With harmonic transition-state theory on RPBE//rev-vdW-DF2, we obtain for SiH2Cl2* dissociation into SiHCl2* and H* on Si-terminated Mo3Si(110) with 14.8 preadsorbed F atoms per nm² (1.35 nm² cell) (remark: the layer has a lower arrangement that the search missed; the surface itself rearranges; counts from the reactant's rearranged layer; may include a further rebuilding of the surface) a base-10 logarithm of the reaction probability per incident gas molecule at 300 °C, if not blocked by the layer of -26.4.
Calculations on an oxygen-site vacancy (V_O) in alpha-quartz GeO2 (net spin 1 μB at charge +1 and 0 μB at charge 0, in a metastable form at charge 0) with HSE06 (remark: one charge is never the lowest (negative U)) yield a ΔQ (+1/0) of 4.12 amu^½ Å and a largest shift in atomic position between the relaxed +1 and 0 charge states of 0.39 angstrom.
Calculations on Si on Hf's site next to Zr on Hf's site in HfO2 (Pca21) (charge -1, spin 1/2, about C1 symmetry, nucleus: O with 3 Hf at 2.08 to 2.14 Å, 2.61 Å from the atom with the most spin) with r2SCAN on HSE06 geometries (remark: the electron may be partly the host's own) yield a ¹⁷O quadrupole coupling constant of -1.22 MHz and a local spin population from Voronoi analysis of 0.049 electrons.
Calculations on the reaction Ir(CH2CHCHCH2)(Cp)* → Ir(CH2CHCCH2)(Cp)* + H* on Ir(111) precovered with 1.9 (Cp) per nm² (1.61 nm² cell) with harmonic transition-state theory on RPBE//rev-vdW-DF2 (remark: the layer has a lower arrangement that the search missed; may be too fast, as any rise to the separated fragments isn't counted; the reactant is unbound in this method, so this means little) yield a lg(k_fwd/s⁻¹) at 200 °C of 6.5, a lg(k_fwd/s⁻¹) at 300 °C of 7.5 and a lg(k_fwd/s⁻¹) at 400 °C of 8.3.
Calculations on the aqueous cleavage of the Ti-N bond of Ti(OH)3-NHTi(OH)3 (a cluster model of the oxidised surface of a nitride of Ti) by acetic acid (3 further explicit waters, etchant at 1 mol/L, a path on which the metal first binds the new group) with r2SCAN-D4/SMD//B3LYP-D4 (remark: this method missed its lab check; no saddle was found, so a constrained structure stands in for it; includes the metal's uptake of water; the metal may hold too few waters; forms with a further bridge, which can be much lower, were left out) yield a ΔG of TS2 vs. separated reactants (Ti–N cleavage, 25 °C) of -34.3 kJ/mol.
Calculations on zirconium replacing yttrium (Zr_Y) in cubic Y2O3 (Ia-3) (charge 0, spin 1/2, on the Y site with 6 O at a mean 2.28 Å, about C3 symmetry, nucleus: Y with 6 O at 2.25 to 2.33 Å, 3.52 Å from the atom with the most spin, mean of 3 alike) with HSE06 yield a local spin population from Voronoi analysis of 0.004 electrons, a l = 0 projected spin population in the atom's PAW sphere of 0.001 electrons and a d-orbital spin population in the atom's PAW sphere of 0.003 electrons.
Calculations on interstitial O near the interface of SiO2 on Si(111) (0.6 Å into the Si from interface 1, bonded to 2 Si at charge 0, bonded to 2 Si at charge -2) with HSE06 (remark: one site in one model; its depth differs with its charge) yield a M_tot (spin) for charge state -2 of 0.00 μB, a nearest-neighbor distance of the O atom, to Si, charge state -2 of 1.659 angstrom and an IAO charge on the oxygen atom (q = -2) of -0.95 e.
Calculations on an O atom (of a hydroxyl; neighbours Ga at 1.90 Å (which has 4 O), Ga at 1.90 Å (4 O); H at 0.969 Å; 0.97 Å from the defect) at interstitial H (charge +1; as a hydroxyl; nearest metals Ga at 2.5 Å, Ga at 2.5 Å, Ga at 2.8 Å, Zn at 3.1 Å and Zn at 3.3 Å) in amorphous Ga-Zn oxide (Ga:Zn = 5:1) (1 eV broadening, energy scale calibrated to ZnO's measured peak) with r2SCAN with a full core hole (remark: such values missed their lab check; a learned potential made the glass) yield a photon energy at which the O K-edge absorption cross section first reaches 0.25 Mb of 534.67 eV, an intensity-weighted mean energy of the O K-edge absorption (528–548 eV) of 539.65 eV, an energy of the 1st of 2 peaks in the oxygen K-edge X-ray absorption spectrum of 536.4 eV and a photon energy of O K-edge absorption peak 2 of 2 of 539.4 eV.